Simulation summary

With HSEsol, we obtain for Cd$_{2}$SeTe [R$\bar{3}$m] a cell volume per atom of 24.5 Å3/atom.
With DFT (PBEsol), we obtain for Si2CGe [P-4m2] (-0.5% uniaxial strain along [100]) (remark: without LO-TO splitting) a highest-frequency Γ mode without LO–TO splitting of 633 cm-1.
Calculations on MgZnPb$_{2}$Br$_{8}$ [C2/m] with r²SCAN+D3(BJ) yield a theoretical E$_{g}$ of 3.05 eV.
With r2SCAN meta-GGA, we obtain for WCr$_{2}$ [Fd$\bar{3}$m] a D$_{calc}$ of 12.36 g/cm^3, a mean distance to the closest neighbouring atom of 2.529 Å, a lattice constant a of 6.764 Å and a mean distance d$_{avg}$ of the 16 nearest atoms from the W site of 2.835 Å.
Calculations on ScZrAg4Ga2 [P-6m2] with HSEsol yield an average DOS within approximately ±0.2 eV of the Fermi level of 0.232 states/eV per atom.
With SOGGA11, we obtain for SrBeSbH [P3m1] an elastic stiffness coefficient c$_{13}$ of 17.92 GPa, an elastic stiffness coefficient c$_{33}$ of 69.47 GPa, an elastic stiffness coefficient c$_{44}$ of 33.77 GPa, a Poisson's ratio (Hill) of 0.178, a polycrystalline longitudinal elastic wave velocity v$_{l}$ of 4.460 km/s and a polycrystalline transverse sound velocity of 2.792 km/s.
Calculations on AlInSi$_{2}$S$_{6}$ [Cm] (-1.2% uniaxial strain along [100]) with MACE-MPA-0+D3(BJ) (machine-learned potential) yield a lowest optical phonon frequency at Γ (imaginary shown as negative) of 46.75 cm-1.
Calculations on Cu4 Ge2 S1 Se1 Te4 [No. 8] with DFT (PBEsol) yield a heat of formation of -0.11 eV atom⁻¹.
With r2SCAN meta-GGA, we obtain for AlSc$_{2}$In [P4/mmm] a D$_{calc}$ of 4.612 g/cm^3, a mean distance to the closest neighbouring atom of 3.064 Å, a lattice constant a of 4.449 Å, a cell parameter along the c axis of 4.215 Å and a mean distance d$_{avg}$ of the 12 nearest atoms from the Al site of 3.092 Å.
Calculations on Ta$_{7}$Pt [I4/mmm] with rSCAN yield an average DOS within approximately ±0.2 eV of the Fermi level of 0.676 states/eV per atom.
Calculations on CrGeSTe [R$\bar{3}$m] with r2SCAN meta-GGA (remark: doubtful: it relaxed to a cell whose proportions differ from the given one's by over 8%) yield a theoretical E$_{g}$ of 0.00 eV.
Calculations on Nb$_{3}$Pd$_{2}$ [I4/mmm] (+3% biaxial strain in the (001) plane) with PET-OMat-S (machine-learned potential) yield a cell volume per atom of 17.4 Å3/atom.